With PBEsol, we obtain for HfSi3O8 (P-4m2) a ΔE_f of -2.91 eV/atom.
With PBEsol, we obtain for L10 MnGa (P4/mmm) a net magnetic moment μ of 1.20 Bohr magnetons per atom.
Calculations on an ultrathin sheet of BiSbTe3 (+0.75% in-plane uniaxial strain perpendicular to the shortest lattice vector) with HSE06@PBE yield a computed minimum direct band gap of 1.345 eV.
Experiment gives SrTiO3 (Pm-3m) a smallest direct gap of 3.75 eV (cubic perovskite). With PBEsol, we obtain for cubic SrTiO3 (Pm-3m) a computed minimum direct band gap of 2.168 eV.
In experiments on unstrained WSi2 (C11b, I4/mmm), the density is 9870 kg/m³, or 9.87 g/cm³. In experiments on unstrained WSi2 (tetragonal, I4/mmm), a = 3.21, c = 7.88 Å. With PBEsol, we obtain for α-WSi2 ((100) plane strained biaxially by -1.5%) a lattice constant c of 7.697 Å, a density of 10.17 g/cm^3, an average nearest-neighbor distance ⟨d_NN⟩ of 2.559 Å, a min. W–1NN distance of 2.572 Å, a first-shell W bond distance (max.) of 2.592 Å and an ε_⊥ (normal to the (100) plane) of 0.797 %.
Calculations on Cd3F2Br2Cl2 (Fmmm) (+1% strain applied along the [001] axis) with PBE yield a lattice parameter along the a axis of 8.615 Å, a b-axis length of 10.74 Å, a lattice constant c of 11.70 Å, a density of 3.718 g/cm^3, an average nearest-neighbor distance ⟨d_NN⟩ of 2.409 Å and a min. F–1NN distance of 2.154 Å.
Calculations on FeCoNi2B2 (Fmm2) with MACE-MPA-0 (machine-learned potential) (remark: without LO-TO splitting) yield an ω_max(Γ) of 510 1/cm.
Calculations on lithium hafnium cobalt phosphide (Li2HfCoP2) (P-4m2) with PET-OMat-S (machine-learned potential) yield a volume of 16.1 Å³ per atom.
With PBEsol, we obtain for indium copper oxide (In3Cu5O4) (C2/m) (at a pressure of 15 GPa) a DOS within ~0.4 eV of E_F of 0.272 states/eV per atom.
With AM05, we obtain for HfPtPd2Ge2 (P2/m) (remark: doubtful: it includes the strain energy of another functional's geometry) a ΔE_f of -0.52 eV/atom.
When Se (P3121) is measured, the bulk modulus is 8.3 GPa (298 K). Calculations on Se (Pm-3m) (Pm-3m starting model) with r2SCAN+D4 yield a bulk modulus B of 80 GPa.
With PBE, we obtain for gallium aluminum nitride (GaAl2N3) (P3m1) (remark: doubtful) a direction-averaged hole mass m_h (harmonic mean) of 0.561 m_e.
With LDA (VWN), we obtain for Mo2Re (Fmmm) (-1% biaxial strain in the (001) plane) a DOS within ~0.2 eV of E_F of 0.878 states/eV per atom and a Fermi-surface average of v_F of 6.616 10⁵ m/s.
Calculations on barium calcium zirconium oxide (BaCaZr2O6) (Fm-3m) with PBE0@PBE yield a computed minimum direct band gap of 5.843 eV.
With PBE, we obtain for LaScAl2O6 (P4/mmm) (at 10 GPa) a direction-averaged hole mass m_h (harmonic mean) of 0.837 m_e.
With r2SCAN, we obtain for Co3InN (Pm-3m) (no spin) a DOS within ~0.4 eV of E_F of 1.134 states/eV per atom.
Calculations on an ultrathin sheet of hafnium zirconium titanium selenide (HfZrTiSe6) (+0.75% equibiaxial in-plane strain) with HSE06 yield an ionization potential (IP) of 5.81 eV.
With SevenNet-0 (machine-learned potential), we obtain for Zn3SSe2 (P3m1) a ΔE_f of -0.74 eV/atom.
With optB88-vdW, we obtain for a sheet of VReS4 a computed minimum direct band gap of 1.331 eV.
With PBE+D3(BJ), we obtain for LiDyPCl (R3m) a net magnetic moment μ of 1.25 Bohr magnetons per atom.
Calculations on Ir2NiCuAl4 (Cmmm) (+1.2% uniaxial strain along [010]) with PET-OMat-S (machine-learned potential) yield a strain energy of 0.507 meV per atom and a uniaxial stress σ (positive in tension) of 1.028 GPa.
With rev-vdW-DF2, we obtain for InGaBiCl (P3m1) (on the lattice of InGaSbCl) an average nearest-neighbor distance ⟨d_NN⟩ of 2.784 Å and an average of the 3 shortest interatomic distances from the Bi site of 2.951 Å.
With PBEsol, we obtain for aluminum gallium oxide (AlGa3O6) (R3) a CBM effective mass of 0.27 m_e.
With PET-OMat-S (machine-learned potential), we obtain for Mn9PtNi2 (P4/mmm) (remark: not the ground state) a volume of 11.9 Å³ per atom.